Ca2SnSiAs4 [I-4] / HSEsol / volume per atom: 26 A^3/atom
YMg2Pt [Cmcm, #63] / r²SCAN / mass density: 6.35 g/cm3 / energy above the lowest-energy combination of other phases: 8 meV/atom / E_coh per atom: 4.07 eV per atom / density of states at the Fermi level: 0.52 per eV per atom
NbCoSi [Pnma] / r²SCAN / width of the energy window where the principal components of Re ε differ in sign: 0.00 eV / chroma in the L*a*b* color space: 2 / L* value: 79 / a* value: 0.00 / b*: 2 / lowest plasma energy ħω_p over all polarisations: 1.30 eV
SrMnSb2 [P4/nmm, #129] / r²SCAN / formation energy from the elements: -0.8 eV per atom
Ga4SnSb2Te [I-42m, #121] / r²SCAN / high-frequency dielectric constant ε∞ (r2SCAN): 15.72
LaBiO4 [C2/c, #15] / AMSET without the carriers' screening of phonons (r2SCAN's bands fitted to HSE06's, with spin-orbit coupling) / ratio of POP to total scattering rate for electrons in the pristine crystal at T = 900 K: 99 % / best-to-worst-axis S²σ ratio at 900 K from AMSET, at the electron concentration that maximizes the best-axis S²σ: 1.8 / (S²σ)_max along the best-performing axis (n-type, T = 900 K, AMSET): 3.1 μW/(cm K²) / electron conductivity σn at 900 K (10¹⁹ electrons/cm³, AMSET): 11 S/cm / electron drift mobility μ computed using AMSET at a carrier density of 10¹⁹ cm⁻³ and 900 K: 7 cm2/V·s
LaGeSbO6 [P312] / r²SCAN / lattice thermal conductivity along the a axis at room temperature from the Boltzmann transport equation with r2SCAN: 10.07 W/(m K) / r2SCAN lattice thermal conductivity κL in the b direction at room temperature from the phonon Boltzmann equation: 10.07 W/(m K) / lattice thermal conductivity along the c axis at room temperature (BTE, r2SCAN): 7.58 W/(m K) / cutoff MFP giving half of the total lattice thermal conductivity at room temperature by the BTE with the r2SCAN meta-GGA: 30.0 nm / direction-averaged phonon thermal conductivity of the isotopically pure crystal at room temperature from the Boltzmann transport equation with r2SCAN: 9.30 W/(m K) / four-phonon contribution to the total scattering rate of heat-carrying phonons at room temperature (BTE, r2SCAN): 4.0 %
Mn2O(BO3) [P21/c] / r2SCAN+U, with HSE06's ε∞ / frequency of the highest optical mode at the Γ point (LO–TO splitting included): 1406 cm⁻¹ / Δn(0): 0.218
Ti4SiN2 [Cmcm] / isotropic Eliashberg theory in PBEsol / isotropic Eliashberg Tc: 0.2 K
Be(OH)2 (101) [P2_12_12_1, #19] / r²SCAN / surface energy per unit area: 0.6 J m⁻²
LiTl(CN)4 [P-43m, #215] / HSE / calculated minimum direct band gap: 7.92 eV / mass density: 2.21 g/cm3 / energy above the lowest-energy combination of other phases: 541 meV/atom
Rb3Ag3As2 [R-3m, #166] / PBEsol, with HSE06's band energies (remark: not converged) / mobility of holes in the c direction for tetragonal, trigonal or hexagonal symmetry: 8 cm2/V·s / hole mobility μh along the most favorable axis, calculated with full matrix elements: 8 cm2/V·s
NbVO4 [P2_1/c, #14] / HSE06, on the structure from r2SCAN+U / ε_inf: 5.94
ordered Mg2Ge0.5Si0.5 [R-3m, #166], temperature: 300, bands: hse06, carriers: electrons, doping: 19 / AMSET (r2SCAN's bands fitted to HSE06's, with spin-orbit coupling) / Seebeck coefficient calculated with AMSET at room temperature and an electron concentration of 10¹⁹ cm⁻³: -217 uV/K / AMSET power factor at room temperature and optimal electron doping: 32.1 μW/(cm K²) / (S²σ)_max along the best-performing axis (n-type, T = 300 K, AMSET): 32.5 μW/(cm K²) / best-to-worst-axis S²σ ratio at room temperature from AMSET, at the electron concentration that maximizes the best-axis S²σ: 1.0 / zT_max (n-type, 300 K, assumed κ_lat): 0.61
RbScF4 (001) [Pmmn, #59] / r2SCAN+rVV10 (remark: perhaps lowered by a distortion) / surface energy per unit area: 0.5 J m⁻²
PdTiF6 [R-3, #148] / HSE / calculated Eg: 4.1 eV
Mn2Al [I4/mmm] / r²SCAN / net magnetization: 0.0 μB per atom
NpRu6Al5 [C2/m] / r²SCAN / modulus of rigidity: 98 GPa / elastic modulus: 255 GPa
NdZnGa3 (100) [I-4m2, #119] / r²SCAN / work function φ: 4.1 eV
HfSnO4 [Cmmm, #65] / r2SCAN+rVV10 / calculated Eg: 3.1 eV
Fe3Al2Si3 [P-1, #2] / r²SCAN / mass density: 5.31 g/cm3 / energy above the lowest-energy combination of other phases: -14 meV/atom / E_coh per atom: 4.69 eV per atom
Zr3GaC [Cmcm, #63] / r²SCAN / formation energy from the elements: -0.8 eV per atom
Ba2MnZn2As2O2 [I4/mmm, #139] / r²SCAN / mass density: 6.14 g/cm3 / energy above the lowest-energy combination of other phases: 6 meV/atom / E_coh per atom: 3.95 eV per atom / density of states at the Fermi level: 0.05 per eV per atom
MnFeAl [P-3m1, #164], no spin / r2SCAN+rVV10 / mass density: 6.91 g/cm3 / E_coh per atom: 3.88 eV per atom / density of states at the Fermi level: 0.746 per eV per atom
Zr4BN [I-4m2, #119] / r²SCAN / r2SCAN square-wire resistivity ρ (w = 8 nm, T = 300 K): 61.4 micro-ohm cm
zinc-blende ZnPo (110) / r2SCAN+rVV10 / surface energy per unit area: 0.4 J m⁻²
CaSn2O5 [Cmcm, #63] / r²SCAN / mass density: 5.20 g/cm3 / energy above the lowest-energy combination of other phases: 96 meV/atom / E_coh per atom: 4.99 eV per atom
Ho2Ir2Si (111) [C2/c, #15] / r²SCAN / surface energy per unit area: 1.6 J m⁻²
ordered Ga0.25Al0.75As [P-43m, #215] / derived from AMSET without the carriers' screening of phonons (r2SCAN's bands fitted to HSE06's, with spin-orbit coupling), and from the phonons' Boltzmann equation (r2SCAN) / peak n-type ZT at 600 K with the lattice thermal conductivity scaled from 300 K: 0.075
Tb4GeTe3 [Cmmm] / r2SCAN, for the best-conducting or the mean polarisation (remark: above a zero of ε1 at 1.32 eV that is too damped to count) / Epl of the lowest plasmon mode (best-conducting or average polarization): 16.03 eV
CoPO4 [Cc, #9] / r2SCAN+U / mass density: 2.75 g/cm3 / energy above the lowest-energy combination of other phases: 68 meV/atom
Ba(BF4)2 [C2/m, #12] / r2SCAN+rVV10 / net magnetization: 0.0 μB per atom